r²SCAN run on Cu2IrO5 (space group P2_1/c, no. 14) finished: formation energy = -0.72 eV/atom
r²SCAN+rVV10 run on As4GeSn2 (space group Pc, no. 7) finished: volume = 26.0 Å³/atom
r²SCAN run on B2Y5 (space group Pmm2, no. 25) (remark: the magnetic order is undecided) finished: largest atomic moment = 0.40 μB, magnetisation = 0.09 T, size of the spin polarisation at Fermi level = 4 %, lead of parallel spins over the best other order = 3 meV per magnetic atom
r²SCAN+rVV10 run on ZnGa2Se4 (space group P21/m) finished: density = 5.30 g/cm³, energy above competing phases = 80 meV/atom, cohesive energy = 3.33 eV/atom; vs measured: ZnGa2Se4 (phase not stated): density = 5.21 g/cm³ (structure assignment uncertain)
r²SCAN run on B3Ni5 (space group Pnma, no. 62) finished: formation energy = -0.21 eV/atom
r²SCAN run on Li3NbO3 (space group Pnma) finished: volume = 9.4 Å³/atom
r²SCAN+U run on CuF6Ti (space group P-1, no. 2) finished: volume = 12.7 Å³/atom
r²SCAN run on BeLu2O4 (space group I4/mmm, no. 139) finished: density = 9.17 g/cm³, energy above competing phases = 380 meV/atom, cohesive energy = 6.63 eV/atom
r²SCAN run on Mo2N (space group Fd-3m, no. 227), (1 1 0) facet finished: work function = 4.37 eV; vs measured: Mo2N (phase not stated): work function = 5.33 eV
r²SCAN run on Al3NbO6 (space group P2_1/m, no. 11) finished: computed band gap = 0.53 eV
r²SCAN run on In2O4Zn3 (space group R3m, no. 160) finished: volume = 14.3 Å³/atom
r²SCAN+U run on CuO2Sr (space group P4_2/mmc, no. 131) finished: volume = 13.6 Å³/atom